DFT results

formula, space group, system, method, E_surf [J/m^2]
MgZnSe2, "P-4m2, No. 115", (1 0 0)-oriented surface, DFT-r2SCAN, 0.5
Zr2CrAl3, "R-3m, No. 166", (01-12)-oriented surface, DFT-r2SCAN, 1.9
AgSbSiO5, C2/c, (100) surface, DFT-r2SCAN, 1.0
hexagonal gallium telluride, "P63/mmc, No. 194", (0001)-oriented surface, r2SCAN+rVV10, 0.1